## rhombohedral Al7GaO12 (R-3, No. 148), 300 K
DFT-r2SCAN results
lattice thermal conductivity: 19 W m⁻¹ K⁻¹
lattice thermal conductivity κ_pure of isotopically pure material: 19 W m⁻¹ K⁻¹
lattice thermal conductivity at a grain size of 100 nm: 9.8 W m⁻¹ K⁻¹
lattice heat diffusivity: 6.2 mm²/s
volumetric specific heat at constant volume: 3.10 MJ/(m³ K)
specific-heat-weighted anharmonic phonon linewidth in percent of frequency: 0.88

## tetragonal beryllium diphosphide (P4_12_12, No. 92), 600 K
DFT-r2SCAN results
lattice thermal conductivity: 25 W m⁻¹ K⁻¹
lattice thermal conductivity κ_pure of isotopically pure material: 25 W m⁻¹ K⁻¹
lattice thermal conductivity at a grain size of 100 nm: 11 W m⁻¹ K⁻¹
lattice heat diffusivity: 11 mm²/s
volumetric specific heat at constant volume: 2.32 MJ/(m³ K)
specific-heat-weighted anharmonic phonon linewidth in percent of frequency: 0.80